Task: estimate the HSE06 hybrid DFT result for ZnZr2Sn in I4/mmm.
Answer: average DOS within approximately ±0.2 eV of the Fermi level 0.487 states/eV per atom, average Fermi velocity 5.377 10⁵ m/s, Hill shear modulus 57.20 GPa, polycrystalline Young's modulus (Hill) 145.6 GPa, elastic constant C11 151.8 GPa and elastic constant C12 87.88 GPa

Task: estimate the GGA-PBEsol result for InGa3As2Sb2 in R3m.
Answer: atomic volume 27 A^3/atom

Q: What does DD-RSH-CAM give for chalcopyrite AgGaTe2?
A: The calculated minimum direct band gap is 1.355 eV.
Experiment gives it a band gap of 1.31 eV (chalcopyrite, 300 K, direct).

Task: estimate the TM result for AgGa4AlSe8 in P-42m.
Answer: atomic volume 24 A^3/atom

Q: What does r²SCAN+D3(BJ)-ATM give for CsMg4SbBi2 in P4/mmm?
A: The calculated band gap Eg is 1.2 eV.

Task: estimate the HISS+SOC result for Ta2TiN3 in Amm2.
Answer: average DOS within approximately ±0.2 eV of the Fermi level 0.315 states/eV per atom

Q: What does GGA-PBEsol give for RbPtO6I in P312 (+1.6% biaxial strain parallel to (11-20))?
A: The lowest optical-branch frequency at the BZ center (negative for an imaginary mode) is 59.50 1/cm, the ⟨ε∞⟩ is 4.145 and the long-wavelength refractive index n∞ averaged over polarisation directions is 2.036.

Q: What does GGA-PBEsol give for VTiSiC3 in P3m1 (1.5 GPa)?
A: The lowest optical-branch frequency at the BZ center (negative for an imaginary mode) is 95.43 1/cm.